1. alpha-PdCl2(110), reaction Pd* + 2 Cl* + NMe3(g) → Pd vacancy + PdCl2(NMe3)(g) at a top Pd atom (originally bonded to 4 Cl), surface area of 1.55 nm² per cell: HSE06-D3(BJ)//r2SCAN+rVV10 (remark: not checked against measurements) overall reaction energy per atom removed 3.77 eV
2. amorphous ZrF4, reaction Zr* + 4 F* + C2H6(g) → Zr vacancy + ZrF3(C2H5)(g) + HF(g) at a top Zr atom (originally bonded to 6 F), 1.39 nm² cell: RPBE//r2SCAN+rVV10 (remark: r2SCAN+rVV10 missed its lab check on which materials etch; one site of one small amorphous model) overall reaction energy per atom removed 3.76 eV
3. β-PbF2(111), reaction Pb* + 2 F* + H2(g) → Pb vacancy + PbHF(g) + HF(g) at a top Pb atom (originally bonded to 7 F), 1.35 nm² cell: RPBE//r2SCAN+rVV10 (remark: r2SCAN+rVV10 missed its lab check on which materials etch; may include a rearrangement of the surface; the vacancy's form may be peculiar to r2SCAN+rVV10) overall reaction energy per atom removed 4.12 eV
4. chlorinated monoclinic HfO2(-111), with 9.2 Cl per nm², reaction Hf* + 4 Cl* + 3 Hdmae(g) → Hf vacancy + HfCl(dmae)3(g) + 3 HCl(g) (dmae = 2-dimethylaminoethoxide) at a top Hf atom (originally bonded to 4 O and 3 Cl), 1.31 nm² cell: ωB97M-V//r2SCAN+rVV10 (remark: r2SCAN+rVV10 missed its lab check on which materials etch; includes the strain of a crowded layer; may include a rearrangement of the surface) overall reaction energy per atom removed 0.95 eV
5. GaF3(01-12) with one added GaF3 unit, reaction Ga* + 3 F* + HBr(g) → GaF2Br(g) + HF(g) at the added Ga atom (originally bonded to 6 F), 2.01 nm² cell: rev-vdW-DF2//r2SCAN+rVV10 (remark: r2SCAN+rVV10 missed its lab check on which materials etch) overall reaction energy per atom removed 1.60 eV
6. NiF2 (110) surface, reaction Ni* + 2 F* + 2 Si(CH3)3(OCH3)(g) → Ni vacancy + Ni(OCH3)2(g) + 2 SiF(CH3)3(g) at a top Ni atom (originally bonded to 5 F), surface area of 1.20 nm² per cell: HSE06-D3(BJ)//r2SCAN+rVV10 (remark: r2SCAN+rVV10 missed its lab check on which materials etch) overall reaction energy per atom removed 4.50 eV
7. bulk BaF2 (Fm-3m), etch reaction BaF2(s) + TMEDA(g) → BaF2(TMEDA)(g) (TMEDA = tetramethylethylenediamine): ωB97M-V//r2SCAN+rVV10 (remark: only r2SCAN+rVV10 has a lab check's verdict) overall reaction energy per atom removed 2.87 eV
8. m-ZrO2(-111) fluorinated to 18.0 F per nm², reaction Zr* + 4 F* + HCl(g) → Zr vacancy + ZrF3Cl(g) + HF(g) at a top Zr atom (originally bonded to 6 F; already out on the surface, 6.4 Å from its lattice site), reconstructed surface, 1.33 nm² cell: rev-vdW-DF2//r2SCAN+rVV10 (remark: r2SCAN+rVV10 missed its lab check on which materials etch; the surface has many rebuilt forms, and lower ones may exist; the surface is metastable, as it has a lower form) overall reaction energy per atom removed 2.24 eV
9. amorphous SiO2 with 1.4 free OH per nm², reaction Si* + 4 CH3COOH(g) → Si vacancy holding 4 H + Si(CH3COO)4(g) at a top Si atom (originally bonded to 4 O), 1.45 nm² cell: rev-vdW-DF2//r2SCAN+rVV10 (remark: r2SCAN+rVV10 missed its lab check on which materials etch; a state may be metastable; another Si also takes a fifth neighbour, which the equation doesn't show; one patch of a glass that a learned potential made; the site is in a strained three-membered ring; the surface is metastable, as it has a lower form) overall reaction energy per atom removed -1.51 eV
10. (100) surface of HfF4 with one extra HfF4 unit, reaction Hf* + 4 F* + 2 SiI4(g) → HfF2I2(g) + 2 SiFI3(g) at the added Hf atom (originally bonded to 6 F), surface area of 1.52 nm² per cell: HSE06-D3(BJ)//r2SCAN+rVV10 (remark: r2SCAN+rVV10 missed its lab check on which materials etch) overall reaction energy per atom removed 1.39 eV
11. crystalline Sc2O3 (Ia-3), etch reaction 1/2 Sc2O3(s) + 3 H(Me2amd)(g) → Sc(Me2amd)3(g) + 1.5 H2O(g) (Me2amd = N,N'-dimethylacetamidinate): r2SCAN+rVV10 overall reaction energy per atom removed 2.23 eV
12. crystalline CuCl2 (C2/m), etch reaction CuCl2(s) + CH3COOH(g) → CuCl(CH3COO)(g) + HCl(g): RPBE//r2SCAN+rVV10 (remark: only r2SCAN+rVV10 has a lab check's verdict) overall reaction energy per atom removed 0.70 eV
13. CaF2 (111) surface, reaction Ca* + 2 F* + C2H6(g) → Ca vacancy + CaF(C2H5)(g) + HF(g) at a top Ca atom (originally bonded to 7 F), surface area of 1.52 nm² per cell: RPBE//r2SCAN+rVV10 (remark: r2SCAN+rVV10 missed its lab check on which materials etch) overall reaction energy per atom removed 7.62 eV
14. crystalline ZnF2 (P42/mnm), etch reaction ZnF2(s) + iPrOH(g) → ZnF(OiPr)(g) + HF(g): ωB97M-V//r2SCAN+rVV10 (remark: only r2SCAN+rVV10 has a lab check's verdict) overall reaction energy per atom removed 3.04 eV
15. sixfold-coordinated site on the α-AlF3 (01-12) surface, reaction Al* + 3 F* + 3 SiH4(g) → Al vacancy + AlH3(g) + 3 SiH3F(g) at a top Al atom (originally bonded to 6 F), surface area of 1.92 nm² per cell: rev-vdW-DF2//r2SCAN+rVV10 (remark: r2SCAN+rVV10 missed its lab check on which materials etch) overall reaction energy per atom removed 6.62 eV
16. crystalline CdF2 (Fm-3m), etch reaction CdF2(s) + C2H6(g) → CdF(C2H5)(g) + HF(g): HSE06-D3(BJ)//r2SCAN+rVV10 (remark: only r2SCAN+rVV10 has a lab check's verdict) overall reaction energy per atom removed 3.39 eV
17. crystalline YF3 (Pnma), etch reaction YF3(s) + 2 HBr(g) → YFBr2(g) + 2 HF(g): RPBE//r2SCAN+rVV10 (remark: only r2SCAN+rVV10 has a lab check's verdict) overall reaction energy per atom removed 2.68 eV
18. crystalline FeF3 (R-3c), etch reaction FeF3(s) + 3 Hhfac(g) → Fe(hfac)3(g) + 3 HF(g): RPBE//r2SCAN+rVV10 (remark: only r2SCAN+rVV10 has a lab check's verdict; another spin state is close in energy) overall reaction energy per atom removed 0.81 eV
19. LaCl3(10-10), reaction La* + 3 Cl* + 3 CH3OH(g) → La vacancy + La(OCH3)3(g) + 3 HCl(g) at a top La atom (originally bonded to 8 Cl), 1.96 nm² cell: RPBE//r2SCAN+rVV10 (remark: r2SCAN+rVV10 missed its lab check on which materials etch) overall reaction energy per atom removed 3.93 eV
20. SrF2 (111) surface, reaction Sr* + 2 F* + en(g) → Sr vacancy + SrF2(en)(g) (en = ethylenediamine) at a top Sr atom (originally bonded to 7 F), surface area of 1.29 nm² per cell: RPBE//r2SCAN+rVV10 (remark: not checked against measurements) overall reaction energy per atom removed 3.99 eV
21. crystalline CuCl (F-43m), etch reaction CuCl(s) + THF(g) → CuCl(THF)(g): HSE06-D3(BJ)//r2SCAN+rVV10 (remark: only r2SCAN+rVV10 has a lab check's verdict) overall reaction energy per atom removed 1.17 eV
22. bulk ScF3 (Pm-3m), etch reaction ScF3(s) + CH3CN(g) → ScF3(CH3CN)(g): HSE06-D3(BJ)//r2SCAN+rVV10 (remark: only r2SCAN+rVV10 has a lab check's verdict) overall reaction energy per atom removed 2.43 eV
23. crystalline ZnCl2 (Pna21), etch reaction ZnCl2(s) + 2 HI(g) → ZnI2(g) + 2 HCl(g): ωB97M-V//r2SCAN+rVV10 (remark: only r2SCAN+rVV10 has a lab check's verdict) overall reaction energy per atom removed 1.04 eV
24. fluorinated rutile SnO2(110), with 9.3 F per nm², reaction Sn* + 4 F* + DME(g) → Sn vacancy + SnF4(DME)(g) (DME = 1,2-dimethoxyethane) at a top Sn atom (originally bonded to 5 O and 1 F), 1.29 nm² cell: r2SCAN+rVV10 (remark: not checked against measurements; sensitive to the slab's thickness) overall reaction energy per atom removed 4.26 eV